{"formula": "SiO₂ (amorphous, 4.1 surface OH per nm²)", "case": "Cl atom (in C3H7ClSi; bonded to Si; accepting an H bond from O) of the adsorbed product of the step O-H* + O-Si(nPr)Cl2* → (O)2Si(nPr)Cl* + HCl (earlier: Si(nPr)Cl3 binds at O-H and loses Cl as HCl), coverage 0.69 per nm²", "xc": "HSE06 ΔSCF on r²SCAN+rVV10 geometries", "remark": "not checked against measurements; one small patch, and a learned potential made the glass; the surface is metastable, as it has a lower form; the product may have lower forms", "core-level Cl 2p3/2 binding-energy shift (relative to Cl bonded to Si in gaseous Si(nPr)Cl3) [eV]": -0.13}
{"formula": "bare NiSi(010), in the setting Pnma, whose b is the shortest axis", "case": "Cl atom (bonded to Si, and to Si of the surface) of intact adsorbed SiMeCl3, coverage 0.89 per nm²", "xc": "r²SCAN ΔSCF on r²SCAN+rVV10 geometries", "remark": "not checked against measurements; the thin slab distorts; the surface is metastable, as it has a lower form; at best metastable, as a reacted form is lower", "core-level Cl 2p3/2 binding-energy shift (relative to Cl bonded to Si in gaseous SiMeCl3, after adding the adsorbate-free surface's work function) [eV]": -1.81, "initial-state part of the Cl 2p3/2 shift (relative to Cl bonded to Si in gaseous SiMeCl3, after adding the adsorbate-free surface's work function) [eV]": 1.10, "final-state (screening) part of the Cl 2p3/2 shift (relative to Cl bonded to Si in gaseous SiMeCl3, after adding the adsorbate-free surface's work function) [eV]": -2.91}
{"formula": "O-covered Mo(110) (0.50 ML, threefold sites, 2×1)", "case": "Cl atom (bonded to Mo; one of 2 alike) of intact adsorbed MoO2Cl2, coverage 0.89 per nm²", "xc": "PBEsol ΔSCF on r²SCAN+rVV10 geometries", "remark": "not checked against measurements; partly dissociated, with a bond stretched by over 18%", "Cl 2p3/2 XPS chemical shift referenced to Cl bonded to Mo in the free MoO₂Cl₂ molecule after addition of the adsorbate-free surface's work function [eV]": -3.38}
{"formula": "amorphous Al2O3 with 7.2 OH per nm²", "case": "Cl atom (bonded to B; accepting an H bond from O; one of 3 alike) of intact adsorbed BCl3, coverage 0.90 per nm²", "xc": "r²SCAN ΔSCF on r²SCAN+rVV10 geometries", "remark": "not checked against measurements; one small patch, and a learned potential made the glass; the surface is metastable, as it has a lower form; a bond of the surface opens", "Cl 2p3/2 CLS vs. B-bonded Cl in gas-phase BCl₃ [eV]": -2.68, "Cl 2p3/2 BE shift, initial-state part (reference: Cl bonded to B in gas-phase BCl₃) [eV]": -1.70, "final-state term of ΔBE(Cl 2p3/2) vs. gas-phase BCl₃ (reference Cl bonded to B) [eV]": -0.98}
{"formula": "Ru(0001) slab with an ordered (2×2) overlayer of O adatoms in threefold hcp positions (¼ monolayer)", "case": "Cl atom (bonded to Mo; one of 2 alike) of intact adsorbed MoCl5, coverage 0.99 per nm²", "xc": "r²SCAN ΔSCF on r²SCAN+rVV10 geometries", "remark": "not checked against measurements; at best metastable, as a reacted form is lower", "Cl 2p3/2 XPS chemical shift referenced to Cl bonded to H in the free HCl molecule after addition of the adsorbate-free surface's work function [eV]": -5.21, "initial-state contribution to the Cl 2p3/2 core-level shift relative to Cl bonded to H in gas-phase HCl, with the work function of the adsorbate-free surface added [eV]": -1.28, "Cl 2p3/2 core-level shift minus its initial-state part, both relative to Cl bonded to H in gas-phase HCl and with the adsorbate-free surface work function added [eV]": -3.93}
{"formula": "amorphous HfO2 with 6.7 OH per nm²", "case": "Cl atom (bonded to Hf; accepting an H bond from O; one of 3 alike) of intact adsorbed HfCl4, coverage 0.84 per nm²", "xc": "PBEsol ΔSCF on r²SCAN+rVV10 geometries", "remark": "not checked against measurements; one small patch, and a learned potential made the glass", "Cl 2p3/2 CLS vs. Hf-bonded Cl in gas-phase HfCl₄ [eV]": -3.06}
{"formula": "adsorbate-free Cu(111)", "case": "Cl atom (bonded to 3 Cu of the surface; one of 2 alike) of reacted SO2Cl2 (split into O2S (on Cu) and 2 × Cl (on Cu)), coverage 1.14 per nm²", "xc": "RPBE ΔSCF on r²SCAN+rVV10 geometries", "remark": "not checked against measurements; other products may be lower", "Cl 2p3/2 XPS chemical shift referenced to Cl bonded to S in the free SO₂Cl₂ molecule after addition of the adsorbate-free surface's work function [eV]": -4.17}
{"formula": "adsorbate-free Ir(111)", "case": "Cl atom (bonded to 3 Ir of the surface) of reacted SiMe3Cl (split into C3H9Si (on Ir) and Cl (on Ir)), coverage 0.98 per nm²", "xc": "PBEsol ΔSCF on r²SCAN+rVV10 geometries", "remark": "not checked against measurements; other products may be lower", "core-level Cl 2p3/2 binding-energy shift (relative to Cl bonded to Si in gaseous SiMe3Cl, after adding the adsorbate-free surface's work function) [eV]": -0.76}